Relaxed structures from a DFT study of Bi substituting for Al at the Σ9 (221)[1-10] symmetric tilt grain boundary in fcc Al; one Bi atom per 0.48 nm² of boundary, pulled along its normal at 0 K with the lateral lattice held, 80-site bicrystal 5.6 Å across at its narrowest with boundaries 14 Å apart

They can include metastable forms, forms that only their symmetry keeps from distorting, and reference structures, such as a clean host or a free molecule. Many lattices were held, and may come from another functional. Learned potentials proposed many of the starting structures, and made any amorphous part.

A periodic cell (80 Al atoms), relaxed in r2SCAN with the lattice held, which leaves a tensile stress of 9.3 GPa along z:
80
Lattice="5.6408 0 0 2.8204 8.4612 0 0 0 32.3608" pbc="T T T"
Al 4.241 4.578 0.382
Al 7.061 4.579 0.382
Al 1.419 0.555 2.121
Al 4.24 0.555 2.122
Al 2.832 6.414 2.139
Al 5.652 6.413 2.14
Al 2.831 3.169 2.566
Al 5.651 3.17 2.567
Al 4.241 5.2 4.365
Al 7.062 5.197 4.363
Al 2.83 7.927 4.617
Al 5.65 7.927 4.617
Al 1.419 2.083 4.901
Al 4.239 2.084 4.901
Al 2.829 4.107 6.655
Al 5.65 4.107 6.655
Al 4.24 6.762 6.927
Al 7.06 6.761 6.926
Al 2.829 0.947 7.245
Al 5.649 0.947 7.245
Al 1.418 2.957 8.945
Al 4.238 2.957 8.945
Al 2.828 5.592 9.265
Al 5.649 5.591 9.264
Al 4.237 8.227 9.543
Al 7.057 8.226 9.543
Al 2.825 1.797 11.239
Al 5.645 1.797 11.238
Al 4.236 4.432 11.575
Al 7.056 4.431 11.575
Al 2.825 7.101 11.868
Al 5.646 7.101 11.867
Al 1.411 0.716 13.559
Al 4.232 0.716 13.559
Al 2.82 3.277 13.971
Al 5.641 3.276 13.969
Al 4.23 5.822 14.135
Al 7.051 5.822 14.136
Al 2.819 7.783 15.7
Al 5.639 7.783 15.7
Al 1.407 3.873 16.564
Al 4.228 3.872 16.564
Al 2.817 2.033 18.317
Al 5.638 2.033 18.317
Al 4.23 7.893 18.307
Al 7.05 7.893 18.307
Al 2.818 5.28 18.749
Al 5.639 5.28 18.749
Al 1.408 3.252 20.542
Al 4.229 3.251 20.542
Al 2.819 0.526 20.797
Al 5.64 0.526 20.798
Al 4.231 6.369 21.083
Al 7.051 6.369 21.082
Al 2.821 4.345 22.832
Al 5.641 4.346 22.832
Al 1.411 1.694 23.106
Al 4.232 1.693 23.106
Al 2.822 7.509 23.427
Al 5.642 7.509 23.426
Al 4.233 5.498 25.121
Al 7.053 5.498 25.121
Al 2.822 2.865 25.444
Al 5.643 2.866 25.443
Al 1.413 0.233 25.724
Al 4.234 0.233 25.724
Al 2.825 6.66 27.415
Al 5.645 6.661 27.414
Al 1.415 4.028 27.753
Al 4.235 4.027 27.753
Al 2.825 1.36 28.049
Al 5.645 1.361 28.048
Al 4.237 7.744 29.734
Al 7.058 7.744 29.734
Al 2.828 5.186 30.146
Al 5.648 5.186 30.147
Al 1.419 2.642 30.316
Al 4.239 2.642 30.317
Al 2.83 0.678 31.875
Al 5.65 0.677 31.875

A periodic cell (80 Al atoms), relaxed in r2SCAN with the lattice held, which leaves a tensile stress of 7.5 GPa along z:
80
Lattice="5.6408 0 0 2.8204 8.4612 0 0 0 33.1836" pbc="T T T"
Al 1.413 1.146 1.291
Al 4.233 1.146 1.291
Al 4.231 5.173 1.264
Al 7.051 5.173 1.264
Al 2.82 7.356 2.397
Al 5.64 7.356 2.396
Al 2.822 3.204 2.842
Al 5.643 3.204 2.841
Al 4.229 5.587 4.408
Al 7.049 5.587 4.408
Al 2.82 8.199 5.039
Al 5.641 8.199 5.039
Al 1.412 2.297 5.246
Al 4.232 2.297 5.246
Al 2.819 4.388 6.731
Al 5.64 4.388 6.731
Al 4.228 6.926 7.16
Al 7.049 6.926 7.16
Al 2.819 1.069 7.6
Al 5.64 1.069 7.6
Al 1.408 3.161 8.98
Al 4.229 3.161 8.98
Al 2.82 5.766 9.42
Al 5.641 5.766 9.42
Al 4.229 8.303 9.85
Al 7.049 8.303 9.85
Al 2.816 1.934 11.334
Al 5.636 1.934 11.334
Al 4.227 4.493 11.542
Al 7.048 4.493 11.542
Al 2.82 7.105 12.173
Al 5.64 7.105 12.173
Al 1.407 1.025 13.738
Al 4.227 1.025 13.738
Al 4.232 5.336 14.184
Al 7.052 5.336 14.184
Al 2.821 3.084 15.29
Al 5.641 3.084 15.29
Al 2.82 7.518 15.316
Al 5.64 7.518 15.316
Al 1.415 3.287 17.856
Al 4.235 3.287 17.857
Al 4.233 7.314 17.882
Al 7.054 7.314 17.883
Al 2.826 1.104 18.988
Al 5.646 1.104 18.988
Al 2.824 5.256 19.433
Al 5.644 5.256 19.433
Al 1.417 2.873 21
Al 4.237 2.873 21
Al 2.826 0.26 21.63
Al 5.646 0.26 21.63
Al 4.234 6.162 21.838
Al 7.054 6.162 21.838
Al 2.826 4.071 23.323
Al 5.647 4.071 23.323
Al 1.418 1.534 23.752
Al 4.238 1.534 23.752
Al 2.826 7.39 24.192
Al 5.647 7.39 24.192
Al 4.237 5.298 25.572
Al 7.057 5.298 25.572
Al 2.825 2.693 26.012
Al 5.645 2.694 26.012
Al 1.417 0.156 26.442
Al 4.237 0.156 26.441
Al 2.829 6.526 27.926
Al 5.649 6.526 27.926
Al 1.418 3.967 28.134
Al 4.238 3.967 28.134
Al 2.825 1.355 28.765
Al 5.645 1.355 28.765
Al 4.238 7.434 30.33
Al 7.058 7.435 30.33
Al 1.413 3.124 30.776
Al 4.233 3.124 30.776
Al 2.825 0.942 31.907
Al 5.645 0.942 31.907
Al 2.824 5.376 31.882
Al 5.644 5.376 31.882

A periodic cell (80 Al atoms), relaxed in r2SCAN with the lattice held, which leaves a tensile stress of 7.9 GPa along z:
80
Lattice="5.6408 0 0 2.8204 8.4612 0 0 0 34.0063" pbc="T T T"
Al 1.399 0.308 1.267
Al 4.219 0.308 1.268
Al 4.222 4.479 1.303
Al 7.042 4.478 1.302
Al 2.804 6.632 2.579
Al 5.625 6.632 2.579
Al 2.804 2.376 2.702
Al 5.624 2.375 2.702
Al 4.215 5.675 4.9
Al 7.036 5.675 4.9
Al 2.805 8.17 5.192
Al 5.626 8.17 5.192
Al 1.395 2.222 5.263
Al 4.216 2.222 5.263
Al 2.806 4.202 6.934
Al 5.626 4.202 6.935
Al 4.215 6.966 7.431
Al 7.035 6.965 7.431
Al 2.805 1.097 7.722
Al 5.625 1.097 7.722
Al 1.394 3.125 9.272
Al 4.215 3.126 9.272
Al 2.805 5.721 9.557
Al 5.625 5.721 9.557
Al 1.394 0.024 10.061
Al 4.215 0.024 10.061
Al 2.804 2.003 11.735
Al 5.624 2.003 11.735
Al 4.213 4.514 11.797
Al 7.034 4.513 11.797
Al 2.805 7.005 12.09
Al 5.625 7.005 12.09
Al 1.396 1.868 14.298
Al 4.216 1.868 14.297
Al 4.217 6.083 14.421
Al 7.038 6.083 14.421
Al 2.812 3.941 15.723
Al 5.633 3.941 15.724
Al 2.812 8.232 15.707
Al 5.632 8.232 15.707
Al 1.428 4.002 18.296
Al 4.248 4.002 18.296
Al 4.25 8.173 18.279
Al 7.07 8.173 18.279
Al 2.845 1.853 19.582
Al 5.665 1.853 19.582
Al 2.845 6.101 19.705
Al 5.666 6.1 19.706
Al 1.434 2.78 21.911
Al 4.254 2.78 21.911
Al 2.843 0.287 22.205
Al 5.664 0.287 22.205
Al 4.253 6.238 22.269
Al 7.074 6.237 22.268
Al 2.843 4.258 23.942
Al 5.663 4.258 23.941
Al 1.434 1.494 24.444
Al 4.255 1.495 24.444
Al 2.843 7.361 24.731
Al 5.664 7.361 24.731
Al 4.254 5.331 26.28
Al 7.074 5.331 26.279
Al 2.844 2.738 26.57
Al 5.665 2.738 26.57
Al 4.254 8.438 27.069
Al 7.075 8.437 27.069
Al 2.845 6.456 28.739
Al 5.665 6.456 28.739
Al 1.436 3.945 28.809
Al 4.256 3.944 28.809
Al 2.844 1.45 29.102
Al 5.664 1.45 29.102
Al 4.253 6.605 31.3
Al 7.073 6.606 31.3
Al 1.431 2.401 31.425
Al 4.252 2.401 31.425
Al 2.836 0.247 32.7
Al 5.657 0.247 32.7
Al 2.836 4.538 32.735
Al 5.657 4.538 32.735

A periodic cell (80 Al atoms), relaxed in r2SCAN with the lattice held, which leaves a tensile stress of 8.1 GPa along z:
80
Lattice="5.6408 0 0 2.8204 8.4612 0 0 0 34.8291" pbc="T T T"
Al 3.527 3.56 1.374
Al 6.348 3.56 1.375
Al 3.525 7.929 1.431
Al 6.345 7.929 1.431
Al 2.116 5.727 2.6
Al 4.936 5.727 2.6
Al 2.116 1.546 2.933
Al 4.936 1.546 2.932
Al 3.524 5.712 5.084
Al 6.345 5.712 5.084
Al 4.934 8.194 5.435
Al 7.754 8.194 5.434
Al 3.524 2.205 5.509
Al 6.345 2.204 5.508
Al 2.113 4.231 7.129
Al 4.934 4.231 7.129
Al 3.521 6.981 7.672
Al 6.342 6.981 7.672
Al 2.112 1.104 7.948
Al 4.933 1.103 7.947
Al 3.521 3.122 9.474
Al 6.342 3.122 9.474
Al 2.11 5.709 9.749
Al 4.931 5.709 9.748
Al 3.52 8.457 10.292
Al 6.34 8.457 10.292
Al 2.11 2.024 11.913
Al 4.93 2.024 11.913
Al 3.52 4.496 11.985
Al 6.341 4.496 11.986
Al 4.931 6.977 12.337
Al 7.751 6.978 12.338
Al 3.522 2.684 14.488
Al 6.343 2.684 14.488
Al 3.521 6.965 14.821
Al 6.342 6.965 14.821
Al 2.11 0.671 16.047
Al 4.931 0.671 16.047
Al 2.112 4.762 15.989
Al 4.932 4.762 15.99
Al 2.124 0.532 18.846
Al 4.944 0.533 18.846
Al 2.122 4.902 18.788
Al 4.942 4.902 18.788
Al 3.532 2.735 20.014
Al 6.353 2.735 20.014
Al 3.532 6.915 20.347
Al 6.353 6.915 20.347
Al 2.123 2.751 22.498
Al 4.943 2.751 22.498
Al 0.713 0.27 22.85
Al 3.533 0.27 22.849
Al 2.122 6.26 22.923
Al 4.943 6.26 22.923
Al 3.534 4.232 24.543
Al 6.354 4.232 24.542
Al 2.125 1.484 25.087
Al 4.946 1.484 25.087
Al 3.534 7.359 25.361
Al 6.354 7.359 25.361
Al 2.126 5.341 26.887
Al 4.947 5.341 26.888
Al 3.536 2.756 27.162
Al 6.357 2.756 27.163
Al 2.126 0.006 27.706
Al 4.947 0.006 27.706
Al 3.537 6.44 29.327
Al 6.358 6.44 29.327
Al 2.127 3.968 29.4
Al 4.947 3.968 29.4
Al 0.716 1.487 29.752
Al 3.536 1.486 29.752
Al 2.123 5.778 31.903
Al 4.944 5.778 31.903
Al 2.124 1.497 32.235
Al 4.945 1.497 32.236
Al 3.532 3.7 33.404
Al 6.353 3.699 33.405
Al 3.535 7.79 33.461
Al 6.355 7.79 33.461

A periodic cell (80 Al atoms), relaxed in r2SCAN with the lattice held, which leaves a tensile stress of 9.2 GPa along z:
80
Lattice="5.6408 0 0 2.8204 8.4612 0 0 0 35.6518" pbc="T T T"
Al 3.525 3.601 1.387
Al 6.345 3.601 1.387
Al 3.524 7.957 1.461
Al 6.344 7.957 1.462
Al 2.115 5.755 2.68
Al 4.935 5.755 2.68
Al 2.114 1.586 2.994
Al 4.935 1.586 2.993
Al 3.523 5.726 5.209
Al 6.344 5.727 5.209
Al 3.522 2.203 5.636
Al 6.343 2.203 5.635
Al 4.931 8.2 5.627
Al 7.752 8.2 5.628
Al 2.113 4.238 7.289
Al 4.934 4.239 7.289
Al 3.521 6.957 7.86
Al 6.341 6.958 7.861
Al 2.112 1.098 8.159
Al 4.933 1.098 8.161
Al 3.52 3.13 9.671
Al 6.34 3.13 9.671
Al 2.11 5.731 9.97
Al 4.931 5.731 9.971
Al 3.518 8.448 10.541
Al 6.339 8.449 10.541
Al 2.11 2.023 12.193
Al 4.93 2.023 12.195
Al 3.521 4.488 12.203
Al 6.342 4.488 12.204
Al 4.931 6.961 12.622
Al 7.751 6.961 12.623
Al 3.523 2.643 14.839
Al 6.343 2.643 14.838
Al 3.523 6.937 15.151
Al 6.343 6.937 15.152
Al 2.113 0.629 16.446
Al 4.934 0.629 16.446
Al 2.112 4.735 16.37
Al 4.932 4.734 16.37
Al 2.121 4.857 19.211
Al 4.942 4.858 19.211
Al 2.121 0.503 19.288
Al 4.942 0.503 19.288
Al 3.53 2.705 20.507
Al 6.351 2.705 20.507
Al 3.532 6.872 20.818
Al 6.352 6.872 20.816
Al 2.121 2.736 23.036
Al 4.941 2.735 23.036
Al 0.713 0.263 23.458
Al 3.533 0.264 23.461
Al 2.122 6.261 23.462
Al 4.943 6.261 23.462
Al 3.531 4.226 25.116
Al 6.351 4.226 25.116
Al 2.122 1.509 25.69
Al 4.942 1.508 25.691
Al 3.532 7.366 25.989
Al 6.352 7.367 25.992
Al 2.123 5.333 27.499
Al 4.944 5.334 27.5
Al 3.533 2.734 27.8
Al 6.353 2.733 27.801
Al 2.125 0.015 28.37
Al 4.945 0.016 28.369
Al 2.122 3.976 30.033
Al 4.942 3.976 30.036
Al 3.533 6.441 30.021
Al 6.353 6.441 30.022
Al 3.534 1.502 30.45
Al 0.713 1.502 30.451
Al 2.123 5.817 32.665
Al 4.944 5.816 32.664
Al 2.124 1.523 32.979
Al 4.944 1.524 32.978
Al 3.536 3.725 34.197
Al 6.356 3.725 34.197
Al 3.535 7.83 34.271
Al 6.355 7.831 34.271

A periodic cell (80 Al atoms), relaxed in r2SCAN with the lattice held, which leaves a tensile stress of 7.8 GPa along z:
80
Lattice="5.6408 0 0 2.8204 8.4612 0 0 0 36.4745" pbc="T T T"
Al 3.515 4.778 1.345
Al 6.335 4.778 1.345
Al 0.696 0.564 1.414
Al 3.516 0.564 1.414
Al 2.104 2.695 2.714
Al 4.925 2.695 2.714
Al 4.926 6.88 2.675
Al 7.746 6.88 2.675
Al 3.519 6.685 5.214
Al 6.339 6.685 5.214
Al 3.518 2.725 5.267
Al 6.339 2.725 5.267
Al 2.108 0.476 6.356
Al 4.928 0.476 6.356
Al 2.114 4.708 6.857
Al 4.934 4.708 6.857
Al 3.525 7.01 8.083
Al 6.345 7.01 8.083
Al 3.526 3.369 9.037
Al 6.346 3.369 9.037
Al 2.114 0.864 9.191
Al 4.935 0.865 9.192
Al 2.116 5.684 10.146
Al 4.937 5.684 10.146
Al 3.527 7.986 11.371
Al 6.347 7.986 11.371
Al 3.532 3.757 11.873
Al 6.353 3.757 11.873
Al 2.123 1.507 12.961
Al 4.943 1.507 12.961
Al 2.122 6.009 13.015
Al 4.943 6.009 13.014
Al 0.721 1.535 15.514
Al 3.542 1.535 15.514
Al 3.54 5.811 15.553
Al 6.36 5.811 15.553
Al 2.132 3.666 16.814
Al 4.952 3.666 16.814
Al 4.955 7.913 16.884
Al 7.775 7.913 16.884
Al 2.128 3.68 19.585
Al 4.948 3.68 19.585
Al 4.947 7.894 19.655
Al 7.768 7.894 19.655
Al 0.717 1.578 20.916
Al 3.538 1.578 20.916
Al 3.539 5.763 20.955
Al 6.359 5.763 20.955
Al 2.13 1.771 23.455
Al 4.95 1.771 23.455
Al 2.13 5.73 23.508
Al 4.951 5.73 23.508
Al 3.542 7.979 24.596
Al 6.362 7.979 24.596
Al 3.538 3.747 25.098
Al 6.359 3.747 25.098
Al 2.128 1.445 26.323
Al 4.948 1.445 26.323
Al 2.127 5.089 27.274
Al 4.948 5.089 27.274
Al 3.538 7.592 27.431
Al 6.358 7.592 27.431
Al 3.536 2.775 28.383
Al 6.357 2.775 28.383
Al 2.125 0.473 29.608
Al 4.945 0.473 29.608
Al 2.118 4.702 30.11
Al 4.939 4.702 30.11
Al 3.526 6.951 31.198
Al 6.346 6.951 31.198
Al 3.527 2.449 31.25
Al 6.347 2.449 31.25
Al 2.1 2.647 33.789
Al 4.921 2.647 33.789
Al 4.918 6.922 33.751
Al 7.739 6.922 33.751
Al 3.506 4.791 35.05
Al 6.326 4.791 35.05
Al 0.682 0.544 35.119
Al 3.503 0.544 35.119

A periodic cell (80 Al atoms), relaxed in r2SCAN with the lattice held, which leaves a tensile stress of 9.4 GPa along z:
80
Lattice="5.6408 0 0 2.8204 8.4612 0 0 0 32.7722" pbc="T T T"
Al 4.246 4.726 0.513
Al 7.067 4.727 0.514
Al 1.423 0.681 2.119
Al 4.243 0.681 2.119
Al 2.835 6.574 2.22
Al 5.655 6.575 2.219
Al 2.833 3.259 2.634
Al 5.654 3.258 2.634
Al 4.241 5.334 4.445
Al 7.061 5.334 4.445
Al 2.828 8.075 4.687
Al 5.648 8.075 4.687
Al 1.42 2.231 4.981
Al 4.24 2.231 4.981
Al 2.828 4.257 6.751
Al 5.649 4.256 6.751
Al 4.236 6.914 7.007
Al 7.056 6.914 7.007
Al 2.826 1.107 7.32
Al 5.647 1.108 7.32
Al 1.414 3.118 9.053
Al 4.235 3.118 9.053
Al 2.825 5.773 9.367
Al 5.645 5.774 9.366
Al 4.232 8.43 9.621
Al 7.053 8.431 9.621
Al 2.82 1.994 11.391
Al 5.641 1.993 11.39
Al 4.232 4.611 11.687
Al 7.052 4.612 11.687
Al 2.819 7.353 11.928
Al 5.639 7.353 11.929
Al 1.406 0.971 13.738
Al 4.227 0.97 13.738
Al 4.226 6.112 14.154
Al 7.046 6.112 14.154
Al 2.817 3.546 14.251
Al 5.637 3.546 14.257
Al 2.816 7.962 15.857
Al 5.636 7.962 15.858
Al 1.408 3.735 16.9
Al 4.228 3.736 16.9
Al 4.23 7.781 18.507
Al 7.05 7.782 18.502
Al 2.819 1.888 18.607
Al 5.639 1.888 18.607
Al 2.82 5.203 19.021
Al 5.64 5.205 19.019
Al 1.413 3.128 20.832
Al 4.233 3.129 20.832
Al 2.826 0.387 21.073
Al 5.646 0.386 21.073
Al 4.234 6.23 21.366
Al 7.054 6.23 21.367
Al 2.826 4.206 23.138
Al 5.646 4.206 23.138
Al 1.419 1.547 23.393
Al 4.239 1.548 23.393
Al 2.828 7.353 23.706
Al 5.648 7.353 23.706
Al 4.24 5.342 25.44
Al 7.06 5.343 25.44
Al 2.83 2.686 25.753
Al 5.65 2.688 25.753
Al 1.422 0.029 26.007
Al 4.242 0.029 26.007
Al 2.834 6.466 27.777
Al 5.654 6.465 27.777
Al 1.422 3.848 28.073
Al 4.242 3.847 28.073
Al 2.835 1.103 28.315
Al 5.655 1.108 28.313
Al 4.248 7.49 30.125
Al 7.069 7.49 30.125
Al 1.429 2.346 30.539
Al 4.249 2.346 30.54
Al 2.837 4.913 30.642
Al 5.658 4.914 30.636
Al 2.839 0.497 32.245
Al 5.659 0.498 32.244

A periodic cell (80 Al atoms), relaxed in r2SCAN with the lattice held, which leaves a tensile stress of 7.3 GPa along z:
80
Lattice="5.6408 0 0 2.8204 8.4612 0 0 0 32.9779" pbc="T T T"
Al 1.417 1.194 1.285
Al 4.238 1.193 1.281
Al 4.239 5.202 1.256
Al 7.059 5.202 1.255
Al 2.827 7.396 2.358
Al 5.648 7.395 2.359
Al 2.83 3.241 2.84
Al 5.651 3.241 2.84
Al 4.238 5.626 4.357
Al 7.059 5.624 4.356
Al 2.83 8.223 5.002
Al 5.651 8.223 5.001
Al 1.422 2.308 5.23
Al 4.242 2.307 5.23
Al 2.83 4.421 6.665
Al 5.65 4.421 6.664
Al 4.239 6.94 7.114
Al 7.06 6.94 7.115
Al 2.831 1.063 7.572
Al 5.651 1.063 7.572
Al 1.421 3.171 8.898
Al 4.241 3.172 8.899
Al 2.832 5.754 9.359
Al 5.653 5.754 9.359
Al 4.242 8.272 9.804
Al 7.062 8.273 9.805
Al 2.83 1.922 11.241
Al 5.65 1.923 11.241
Al 4.241 4.468 11.47
Al 7.062 4.469 11.47
Al 2.832 7.074 12.114
Al 5.653 7.073 12.114
Al 1.419 0.989 13.634
Al 4.239 0.989 13.634
Al 4.241 5.299 14.111
Al 7.061 5.299 14.111
Al 2.829 3.04 15.186
Al 5.649 3.04 15.186
Al 2.83 7.49 15.221
Al 5.65 7.49 15.219
Al 1.417 3.259 17.74
Al 4.237 3.259 17.741
Al 4.238 7.27 17.776
Al 7.059 7.269 17.776
Al 2.827 1.068 18.85
Al 5.648 1.068 18.85
Al 2.826 5.218 19.328
Al 5.646 5.218 19.328
Al 1.418 2.845 20.846
Al 4.239 2.843 20.847
Al 2.826 0.239 21.492
Al 5.647 0.239 21.492
Al 4.235 6.154 21.721
Al 7.056 6.153 21.72
Al 2.827 4.043 23.157
Al 5.647 4.042 23.157
Al 1.418 1.524 23.603
Al 4.238 1.524 23.603
Al 2.826 7.403 24.064
Al 5.647 7.403 24.063
Al 4.237 5.294 25.39
Al 7.057 5.294 25.39
Al 2.825 2.71 25.848
Al 5.645 2.71 25.847
Al 1.416 0.192 26.297
Al 4.236 0.192 26.297
Al 2.828 6.54 27.731
Al 5.649 6.539 27.732
Al 1.417 3.994 27.96
Al 4.237 3.994 27.96
Al 2.825 1.393 28.605
Al 5.645 1.395 28.605
Al 4.238 7.471 30.122
Al 7.059 7.471 30.122
Al 1.415 3.166 30.603
Al 4.236 3.167 30.603
Al 2.826 0.972 31.704
Al 5.647 0.972 31.706
Al 2.827 5.424 31.68
Al 5.648 5.424 31.68

A periodic cell (80 Al atoms), relaxed in PBEsol with the lattice held, which leaves a tensile stress of 0.6 GPa along z:
80
Lattice="5.6798 0 0 2.8399 8.5197 0 0 0 27.614" pbc="T T T"
Al 4.257 5.212 0.615
Al 7.097 5.212 0.615
Al 2.838 7.511 1.206
Al 5.678 7.511 1.205
Al 1.419 1.458 1.775
Al 4.259 1.458 1.775
Al 2.838 3.756 2.523
Al 5.678 3.755 2.523
Al 4.257 6.142 3.263
Al 7.096 6.142 3.264
Al 2.838 0.02 3.844
Al 5.678 0.019 3.845
Al 1.417 2.358 4.549
Al 4.258 2.358 4.549
Al 2.838 4.719 5.231
Al 5.678 4.719 5.231
Al 4.257 7.112 5.894
Al 7.098 7.112 5.894
Al 2.839 0.951 6.559
Al 5.679 0.951 6.559
Al 1.417 3.314 7.244
Al 4.257 3.314 7.244
Al 2.839 5.673 7.909
Al 5.678 5.674 7.909
Al 4.258 8.066 8.572
Al 7.098 8.066 8.572
Al 2.839 1.907 9.253
Al 5.678 1.907 9.254
Al 1.418 4.246 9.958
Al 4.258 4.246 9.959
Al 2.839 6.642 10.54
Al 5.679 6.642 10.54
Al 1.417 0.51 11.279
Al 4.257 0.51 11.279
Al 2.838 2.808 12.027
Al 5.678 2.808 12.027
Al 4.257 5.275 12.601
Al 7.097 5.274 12.6
Al 2.838 7.574 13.187
Al 5.678 7.574 13.187
Al 1.419 3.313 14.422
Al 4.259 3.313 14.422
Al 2.839 1.014 15.011
Al 5.679 1.014 15.01
Al 4.258 7.067 15.582
Al 7.098 7.067 15.582
Al 2.838 4.769 16.331
Al 5.679 4.769 16.33
Al 1.42 2.381 17.07
Al 4.26 2.381 17.07
Al 2.839 8.505 17.652
Al 5.678 8.504 17.651
Al 4.259 6.165 18.356
Al 7.099 6.165 18.356
Al 2.838 3.804 19.039
Al 5.678 3.804 19.038
Al 1.419 1.412 19.701
Al 4.259 1.411 19.701
Al 2.838 7.572 20.365
Al 5.678 7.572 20.366
Al 4.26 5.208 21.051
Al 7.099 5.209 21.051
Al 2.838 2.85 21.716
Al 5.678 2.849 21.716
Al 1.419 0.457 22.379
Al 4.259 0.458 22.379
Al 2.839 6.615 23.06
Al 5.678 6.616 23.06
Al 4.259 4.276 23.766
Al 7.099 4.276 23.766
Al 2.838 1.881 24.347
Al 5.678 1.881 24.348
Al 4.259 8.012 25.086
Al 7.099 8.012 25.085
Al 2.839 5.714 25.833
Al 5.678 5.714 25.833
Al 1.419 3.248 26.408
Al 4.259 3.248 26.409
Al 2.839 0.948 26.994
Al 5.678 0.948 26.994

A periodic cell (80 Al atoms), relaxed in PBEsol with the lattice held, which leaves a tensile stress of 3.4 GPa along z:
80
Lattice="5.6798 0 0 2.8399 8.5197 0 0 0 28.4424" pbc="T T T"
Al 4.258 5.161 0.638
Al 7.098 5.161 0.638
Al 2.839 7.486 1.281
Al 5.679 7.486 1.282
Al 1.417 1.445 1.823
Al 4.257 1.446 1.823
Al 2.838 3.744 2.634
Al 5.678 3.744 2.634
Al 4.257 6.127 3.376
Al 7.097 6.127 3.376
Al 2.838 0.014 3.965
Al 5.678 0.014 3.965
Al 1.417 2.357 4.703
Al 4.257 2.357 4.703
Al 2.836 4.72 5.408
Al 5.676 4.72 5.408
Al 4.255 7.112 6.07
Al 7.095 7.113 6.07
Al 2.836 0.953 6.755
Al 5.676 0.953 6.755
Al 1.414 3.32 7.464
Al 4.254 3.32 7.463
Al 2.835 5.68 8.148
Al 5.675 5.68 8.148
Al 4.254 8.072 8.811
Al 7.094 8.073 8.811
Al 2.834 1.916 9.515
Al 5.673 1.916 9.515
Al 4.252 4.258 10.254
Al 7.092 4.259 10.254
Al 2.834 6.664 10.843
Al 5.673 6.665 10.844
Al 1.414 0.528 11.584
Al 4.254 0.528 11.584
Al 2.834 2.827 12.393
Al 5.674 2.828 12.392
Al 4.252 5.305 12.94
Al 7.092 5.305 12.94
Al 2.834 7.631 13.58
Al 5.673 7.63 13.58
Al 1.414 3.368 14.859
Al 4.254 3.368 14.859
Al 2.833 1.043 15.502
Al 5.673 1.043 15.503
Al 4.253 7.085 16.046
Al 7.093 7.085 16.045
Al 2.833 4.786 16.854
Al 5.673 4.785 16.855
Al 1.413 2.402 17.597
Al 4.253 2.403 17.597
Al 5.672 8.516 18.186
Al 8.512 8.516 18.187
Al 4.253 6.173 18.924
Al 7.093 6.173 18.923
Al 2.833 3.81 19.629
Al 5.673 3.81 19.629
Al 1.413 1.417 20.291
Al 4.253 1.417 20.291
Al 2.832 7.577 20.976
Al 5.672 7.577 20.976
Al 4.254 5.209 21.684
Al 7.094 5.209 21.684
Al 2.833 2.849 22.37
Al 5.672 2.849 22.37
Al 1.413 0.457 23.032
Al 4.253 0.457 23.033
Al 2.834 6.613 23.736
Al 5.674 6.612 23.736
Al 4.255 4.27 24.475
Al 7.095 4.27 24.475
Al 2.834 1.864 25.065
Al 5.673 1.865 25.065
Al 4.254 8 25.804
Al 7.094 8 25.805
Al 2.835 5.7 26.615
Al 5.675 5.7 26.614
Al 1.414 3.223 27.162
Al 4.254 3.223 27.162
Al 2.833 0.897 27.8
Al 5.673 0.897 27.8

A periodic cell (80 Al atoms), relaxed in PBEsol with the lattice held, which leaves a tensile stress of 5.3 GPa along z:
80
Lattice="5.6798 0 0 2.8399 8.5197 0 0 0 29.2708" pbc="T T T"
Al 4.258 5.106 0.655
Al 7.098 5.106 0.654
Al 2.84 7.451 1.347
Al 5.68 7.451 1.347
Al 1.418 1.414 1.871
Al 4.258 1.415 1.867
Al 2.839 3.72 2.725
Al 5.679 3.719 2.725
Al 4.258 6.101 3.482
Al 7.098 6.101 3.482
Al 2.839 8.518 4.073
Al 5.68 8.518 4.073
Al 1.418 2.346 4.845
Al 4.258 2.346 4.846
Al 2.837 4.711 5.575
Al 5.677 4.71 5.575
Al 4.256 7.105 6.24
Al 7.096 7.105 6.241
Al 2.837 0.949 6.945
Al 5.677 0.949 6.944
Al 1.415 3.317 7.683
Al 4.255 3.317 7.682
Al 2.835 5.679 8.389
Al 5.675 5.679 8.389
Al 4.254 8.074 9.052
Al 7.094 8.074 9.052
Al 2.833 1.921 9.781
Al 5.673 1.92 9.781
Al 4.252 4.266 10.558
Al 7.092 4.266 10.558
Al 2.833 6.684 11.146
Al 5.674 6.684 11.146
Al 1.413 0.547 11.9
Al 4.253 0.547 11.899
Al 2.832 2.85 12.763
Al 5.672 2.85 12.764
Al 4.253 5.335 13.282
Al 7.093 5.334 13.282
Al 2.834 7.682 13.97
Al 5.674 7.682 13.97
Al 1.408 3.421 15.293
Al 4.248 3.422 15.293
Al 2.827 1.074 15.982
Al 5.667 1.074 15.982
Al 4.249 7.109 16.5
Al 7.088 7.109 16.501
Al 2.828 4.806 17.363
Al 5.668 4.806 17.363
Al 1.407 2.423 18.117
Al 4.247 2.423 18.117
Al 2.826 0.005 18.706
Al 5.666 0.005 18.706
Al 4.247 6.179 19.482
Al 7.087 6.179 19.482
Al 2.828 3.813 20.211
Al 5.668 3.813 20.211
Al 1.409 1.418 20.875
Al 4.249 1.417 20.875
Al 2.829 7.575 21.581
Al 5.668 7.574 21.58
Al 4.251 5.207 22.319
Al 7.091 5.207 22.319
Al 2.83 2.844 23.023
Al 5.67 2.844 23.023
Al 1.411 0.449 23.688
Al 4.251 0.449 23.688
Al 2.832 6.604 24.418
Al 5.672 6.604 24.418
Al 4.253 4.257 25.19
Al 7.093 4.257 25.19
Al 2.832 1.84 25.781
Al 5.672 1.84 25.782
Al 4.253 7.978 26.537
Al 7.093 7.978 26.538
Al 2.834 5.673 27.395
Al 5.673 5.673 27.392
Al 1.413 3.19 27.916
Al 4.253 3.19 27.917
Al 2.832 0.845 28.608
Al 5.672 0.845 28.608
